First-principles data

According to r2SCAN meta-GGA, a Zn atom (bonded to 3 O; 3.51 Å from the defect) at an O vacancy (charge 0; the missing O was bonded to 2 Ga and 1 Zn; nearest metals Ga at 1.6 Å, Ga at 1.7 Å, Zn at 2.6 Å, Ga at 3.3 Å and Zn at 3.5 Å) in a-InGaZnO4 at a low density of 5.24 g/cm³ (remark: not checked against measurements; a learned potential made the glass; with the core hole its sign may differ) has an initial-state zinc 1s core-electron binding energy minus its mean value in the film without defects of 0.64 eV and an initial-state Zn 1s core-level shift (CLS) from the same atom's binding energy in the pristine structure of -0.15 eV.

At the HSE06 hybrid DFT level, O vacancy near the amorphous Al2O3/amorphous InGa3Zn2O8 interface (3-coordinated site (all Al) in amorphous Al2O3, 3.1 Å away from interface 2) (remark: one site in one model) shows a total spin magnetisation in charge state 0 of 0.00 μB and a nearest Al–Al spacing across the vacancy for q = 0 of 2.60 Å.

At the transition-state theory on HSE06-D3(BJ)//r²SCAN+rVV10 level, the reaction O-[C3H9Si]* + Hf(OtBu)4 → O-Hf(OtBu)3* + [C3H9Si]OtBu (Hf(OtBu)4 = tetrakis(tert-butoxo)hafnium) at a full inhibitor layer of (dimethylamino)trimethylsilane (bound by SiMe3(NMe2) + H* → SiC3H9* + C2H7N; 2.8 per nm²), less one molecule per cell, on a-SiO2 (4.1 OH/nm²) (surface cell area 1.45 nm², p = 10 Pa) (remark: not checked against measurements; one patch of a glass that a learned potential made; the slab has a lower form; with estimated vibrations) shows a log10 of the rate constant from the adsorbed state in s⁻¹ at 250 °C of -20.6.

At the ωB97M-V//ωB97X-D3(BJ) level, the gas-phase dissociation AlMe(NiPr2)⁻ → Al(NiPr2) + CH3⁻ (remark: not checked against measurements) shows a 0 K dissociation energy of 2.52 eV.